First-principles data

Calculations on solute Re atoms in Ru-Al compound RuAl (space group Pm-3m) (rich limits set by the pure elements or spontaneous vacancies, ignoring other compounds) with r2SCAN (remark: this method missed its lab check; this route is in doubt) yield an equilibrium Ea for Ru-vacancy-assisted diffusion from the ground-state site, Ru-rich of 5.62 eV, an equilibrium Ea for Al-vacancy-assisted diffusion from the ground-state site, Ru-rich of 7.14 eV, an equilibrium Ea for Ru-vacancy-assisted diffusion from the ground-state site, Al-rich of 2.42 eV and an equilibrium Ea for Al-vacancy-assisted diffusion from the ground-state site, Al-rich of 9.63 eV. With PBEsol on r2SCAN geometries, we obtain for solute Sn atoms in ruthenium silicide (RuSi) (space group Pm-3m) (rich limits set by the pure elements or spontaneous vacancies, ignoring other compounds) (remark: the same calculation in r2SCAN missed its lab check; may not be converged with the cell's size; this route is in doubt) an equilibrium Ea for Ru-vacancy-assisted diffusion from the ground-state site, Ru-rich of 8.32 eV and an equilibrium Ea for Ru-vacancy-assisted diffusion from the ground-state site, Si-rich of 5.56 eV.